First-principles data

Task: estimate the HSE06-D3(BJ)//r2SCAN+rVV10 with a ωB97M-V cluster correction result for the etch step (*Ge)(*GeH)2Ge(OH) + HF(g) → (*Ge)(*GeH)GeF(OH) + *GeH2 (HF breaking the Ge-Ge chain bond) on H-terminated Ge(110) (one H per surface Ge atom) (1.36 nm² surface cell) (remark: not checked against measurements).
Answer: adsorption energy ΔE_ads of the unreacted species (more negative = more strongly bound) -0.51 eV and ΔE (separated reactants → product) 0.45 eV

Q: What does rev-vdW-DF2 give for an ordered monolayer of the phosphonic acid C8H19O3P (R-PO(OH)2 → RPO3H* + ½ H2, R = octyl) on bare Ni(111) (3.85 molecules per nm², 1 per cell) (remark: not checked against measurements)?
A: The energy change per molecule on reaction of the gas with the uncoated surface (negative if energy is released) is -1.96 eV, the SAM formation energy per area vs the unfunctionalized surface and gas-phase precursor (favorable when negative) is -7.5 eV/nm² and the substrate workfunction (WF) before SAM deposition is 5.37 eV.

Task: estimate the GGA-PBEsol result for the band of the O-H stretch of weakly hydrogen-bonded OH bonded to two Hf (one mode per cell) at the reacting site after the step O-H* + SiMe3(NMe2) → O-SiMe3* + HNMe2 on amorphous HfO2 with 6.7 OH per nm² (1.2 nm² cell) (remark: not checked against measurements; one small patch, and a learned potential made the glass; the product may have lower forms; rough, from few k-points).
Answer: in-plane infrared intensity Ix + Iy per cell 67 km/mol

Task: estimate the RPBE//rev-vdW-DF2 result for the reaction H2O* + F* → HF* + OH* on Ru(0001) precovered with 11.8 F per nm² (surface cell area 1.02 nm²).
Answer: barrier height from the separately adsorbed reactants 1.17 eV